{"compound": "rhombohedral TaIrRhAl", "space_group": "R3m, #160", "method": "GGA-PBEsol", "formation energy [eV per atom]": -0.65}
{"compound": "monoclinic Li3AsSe3S", "space_group": "Cm, #8", "method": "r²SCAN", "formation energy [eV per atom]": -0.87}
{"compound": "triclinic AlPS2TeSe", "space_group": "P1, #1", "method": "DFT-LDA", "formation energy [eV per atom]": -0.41}
{"compound": "Cu2AlGaTe4", "space_group": "I-4", "method": "r²SCAN-L", "formation energy [eV per atom]": -0.37}